Task: estimate the PBEsol result for ZnHgS2 [Pmc21, No. 26].
Answer: volume 22.1 Å³ per atom

Q: What does TASK give for the S_N defect (next to 2 Cr) in U2CrN3 [Immm, No. 71] (16.7% S)?
A: The density of states within about 0.4 eV of the Fermi level is 1.009 states/eV per atom, the spin polarisation near the Fermi level is 71.17 %, the net spin moment of the cell is 14.27 μB and the largest spin moment on one atom is 2.746 μB.

Task: estimate the r²SCAN+rVV10 result for the neutral v_Ni defect (next to 6 Al, 2 Cu and 4 Ni) in Ni3CuAl2 [Cmmm, No. 65] (36-atom cell, from the pure elements) (remark: doubtful: it includes the strain energy of another functional's geometry).
Answer: defect formation energy 1.58 eV

Task: estimate the PBEsol result for the neutral Cu_Al defect (site 1 of 3) in PtCuAl6 [P4/mmm, No. 123] (32-atom cell, from the pure elements).
Answer: defect formation energy 0.14 eV

Task: estimate the PBEsol result for Pb2SnMgS4 [P-1, No. 2].
Answer: calculated band gap 0.27 eV

Task: estimate the HSE06 result for the neutral v_In defect in NbMn4In [F-43m, No. 216] (24-atom cell, from the pure elements) (remark: doubtful: it includes the strain energy of another functional's geometry).
Answer: defect formation energy 3.63 eV

Q: What does PBEsol give for V2WFe4Ga [Pmmm, No. 47]?
A: The energy of formation is -0.14 eV per atom.

Task: estimate the r2SCAN result for the neutral v_Cs defect in vacancy-ordered double perovskite Cs2ZrCl6 (36-atom cell).
Answer: net spin moment of the cell 0.998 μB and largest spin moment on one atom 0.036 μB

Task: estimate the r2SCAN result for Bi substituting for Sn in HfSnO4 [Cmmm] (1 in 8).
Answer: lattice constant a 6.815 Å, lattice constant b 6.857 Å, lattice constant c 3.220 Å, mean distance from the doped site to its 6 nearest neighbours 2.205 Å and change in volume per atom 1.507 %

Task: estimate the r2SCAN result for Sr12Cd8GeP15 [Cm, No. 8].
Answer: lattice constant a 13.91 Å, lattice constant b 8.687 Å and lattice constant c 16.15 Å

Q: What does PBEsol give for Fe3PdPtNi2 [P-1, No. 2]?
A: The volume is 12.2 Å³ per atom.

Task: estimate the PBEsol result for the Rh_Cu defect in infinite-layer CaCuO2 (1 in 8).
Answer: substitution energy 0.94 eV

Task: estimate the r2SCAN result for a (010) slab of MgZn3O4 [P21/m, No. 11] (4.5 Å film).
Answer: ionization potential 4.64 eV

Q: What does LDA give for a (110) slab of half-Heusler ZrRuSb (6.6 Å film)?
A: The density of states within about 0.2 eV of the Fermi level is 1.191 states/eV per atom.

Task: estimate the PBEsol result for the (11-20) surface of In3Al2N2P3 [R3m] (3.8 Å film).
Answer: surface energy 0.66 J/m²

Q: What does r²SCAN+SOC give for the neutral v_Ta defect in TaNbSn [I4mm, No. 107] (27-atom cell)?
A: The density of states within about 0.4 eV of the Fermi level is 0.536 states/eV per atom.

Q: What does HSE06 give for the (100) surface of CaZrP [P4/nmm] (18.5 Å film)?
A: The calculated band gap is 0.00 eV.

Q: What does LDA give for the Se_Br defect in CuAs7PS7Br [P21/c, No. 14] (1 in 4)?
A: The substitution energy is 1.90 eV.

Task: estimate the LDA result for Fe3As [Pm-3m, No. 221] (remark: doubtful).
Answer: magnetocrystalline anisotropy per volume (positive for an easy axis) 0.000 MJ/m³, orbital moment of the most magnetic element 0.047 μB and Poisson's ratio (Hill average) 0.445

Q: What does r²SCAN+SOC give for the Si_Al defect (site 2 of 5) in MgLa2Al7 [P-4m2, No. 115] (1 in 28)?
A: The substitution energy is 0.50 eV.

Q: What does r2SCAN give for the In_Pd defect in LaPt4Pd [P-6m2, No. 187] (1 in 6)?
A: The lattice constant a is 5.422 Å, the lattice constant c is 4.424 Å, the mean distance from the doped site to its 6 nearest neighbours is 2.735 Å and the change in volume per atom is 1.070 %.

Q: What does HSE06 give for a (11-20) slab of HgAsP [R3m, No. 160] (20.3 Å film) (remark: doubtful: the cells may differ in a second way, such as a distortion that only some of them made, so their differences needn't come from the stated change)?
A: The calculated band gap is 0.00 eV.

Task: estimate the PBEsol result for the (100) surface of alpha-Sr2VO4 [I4/mmm] (7.6 Å film) (remark: doubtful).
Answer: surface energy 1.08 J/m²

Task: estimate the HSE06 result for a (010) slab of Ta3W2C5 [Immm, No. 71] (8.8 Å film).
Answer: calculated band gap 0.00 eV